Compound  Symmetry  System  Method  Remark  Surface energy [J/m2]
(001)-oriented Te surface  Pm-3m, #221  slab thickness = 12.8 Å  LDA  doubtful: it includes the strain energy of another functional's geometry  0.29
(11-20)-oriented CoFe surface  R-3m, #166  slab thickness = 7.5 Å  WC  doubtful: it includes the strain energy of another functional's geometry  2.74
(10-10)-oriented SmTe surface  P6₃/mmc, #194  slab thickness = 7.6 Å  LDA  -  0.68
(10-10)-oriented ZrTa₂C₃ surface  P-3m1, #164  slab thickness = 8.4 Å  PET-MAD-S 1.6 (machine-learned potential)  -  3.90